At the HSE06 on r2SCAN geometries level, an O atom (bonded to 1 In, 1 Ga and 1 Zn at 1.82 to 2.10 Å) (the lower in coupling of 2 such) in amorphous InGaZnO4 of low density (4.75 g/cm³) (defect-free, quenched sample 8) (remark: such values missed their lab check; a learned potential made the glass) shows a NQCC C_Q for ¹⁷O of 5.61 MHz.